Ga4SnSb2Se (I-42m)
functional: DFT-HSE06
calculated direct gap Eg^dir: 0.58 eV
calculated band-gap energy (incl. SOC): 0.44 eV

monoclinic Cd(C6H4N5)2·2H2O (11-1) (P2_1/c)
functional: band alignment in G0W0 (on r²SCAN's bands)
IP (G0W0, most stable surface): 8.50 eV
E_vac − E_CBM (G0W0, most stable face): 2.85 eV

monoclinic ordered In0.5Ga1.5O3 (Cm)
functional: DFT-r2SCAN
EST (hole): 0.67 eV
STH level depth: 1.74 eV

tetragonal ThFeC (P4_2/mmc)
functional: DFT-r2SCAN
calculated band gap: 0.00 eV